Simulation summary

GaLuO<sub>3</sub> [#161] | PBEsol | energy of formation -2.75 eV/atom